CaPd$_{3}$Si$_{2}$ (P6/mmm, hexagonal) / r2SCAN / density of states within about 0.2 eV of the Fermi level 0.468 states/eV per atom / shear modulus (Hill average) 57.12 GPa / Young's modulus (Hill average) 149.6 GPa / elastic constant C11 183.0 GPa / elastic constant C12 80.86 GPa / elastic constant C13 103.6 GPa
L10 NiFe (P4/mmm), +2.25% shear strain between [001] and [110] / HSE12s / density of states within about 0.2 eV of the Fermi level 0.406 states/eV per atom / spin polarisation near the Fermi level -49.97 % / largest spin moment on one atom 3.408 μB [lab value: unstrained Fe0.5Ni0.5 (alloy, Fm-3m): ordered moment = 2.54 μB (single crystal, for Fe, 300 K, disordered, neutron scattering)]
Mg$_{2}$Cu (Fm$\bar{3}$m, cubic) / rVV10 / density of states within about 0.2 eV of the Fermi level 0.462 states/eV per atom / mean Fermi velocity 9.535 10⁵ m/s
Sc5Sb4Se (I4/m), on the lattice of Sc5Sb4Te / r2SCAN / density of states within about 0.2 eV of the Fermi level 0.274 states/eV per atom / shear modulus (Hill average) 40.94 GPa / Young's modulus (Hill average) 100.6 GPa / elastic constant C11 127.8 GPa / elastic constant C12 33.13 GPa / elastic constant C13 22.37 GPa
Cr$_{7}$Ru (I4/mmm, tetragonal) / PBEsol / density of states within about 0.2 eV of the Fermi level 1.007 states/eV per atom / spin polarisation near the Fermi level 15.20 % / largest spin moment on one atom 0.492 μB
ScHfAu$_{4}$Si$_{2}$ (Amm2, orthorhombic) / HSE06 / density of states within about 0.2 eV of the Fermi level 0.222 states/eV per atom
Mo$_{5}$Mn$_{3}$ (P4/mmm, tetragonal) / r2SCAN (remark: doubtful) / density of states within about 0.2 eV of the Fermi level 0.998 states/eV per atom / spin polarisation near the Fermi level 48.78 % / largest spin moment on one atom 3.269 μB
Cr2Co3 (I4/mmm) / r2SCAN / density of states within about 0.2 eV of the Fermi level 0.792 states/eV per atom / spin polarisation near the Fermi level 16.95 %
CoIr4Zn (P4/mmm) / PBEsol / density of states within about 0.2 eV of the Fermi level 0.976 states/eV per atom / spin polarisation near the Fermi level 1.16 % / largest spin moment on one atom 1.236 μB / orbital moment of the most magnetic element 0.082 μB / shear modulus (Hill average) 147.8 GPa / Young's modulus (Hill average) 378.1 GPa
NbW7 (P4/mmm), +3.6% uniaxial strain along [110], other dimensions held / r2SCAN / density of states within about 0.2 eV of the Fermi level 0.345 states/eV per atom / energy relative to the unstrained cell 31.99 meV/atom / uniaxial stress, positive in tension 16.84 GPa
CsAgF4 (P4/mmm) / MS-PBEl / density of states within about 0.2 eV of the Fermi level 0.199 states/eV per atom
Mg$_{6}$Pt$_{2}$Ag (P$\bar{3}$m1, trigonal) / HSE12s / density of states within about 0.2 eV of the Fermi level 0.307 states/eV per atom